Calculated properties

Crystal & System & Method & Remark & Result \\
\hline
SiHCl3 on hydroxylated α-quartz SiO2(0001) with 9.7 geminal (Q2) silanols per nm² & non-dissociative adsorption, θ = 0.70 nm⁻² & r2SCAN+rVV10 & - & E_def(surface) 0.01 eV; E_def(adsorbate) 0.00 eV; interaction energy (E_int) of the distorted fragments, adsorbate and surface -0.38 eV; E_c^nl contribution to E_ads -0.26 eV; ΔE_ZPE on adsorption 0.01 eV; highest harmonic wavenumber of the adsorbate 2302 cm^-1 \\
SiMe4 adsorbed on amorphous Al2O3 with 7.2 OH per nm² & non-dissociative adsorption, θ = 0.90 nm⁻² & r2SCAN+rVV10 & one small patch, and a learned potential made the glass; the surface is metastable, as it has a lower form & E_def(surface) 0.02 eV; E_def(adsorbate) 0.03 eV; interaction energy (E_int) of the distorted fragments, adsorbate and surface -0.61 eV; E_c^nl contribution to E_ads -0.35 eV \\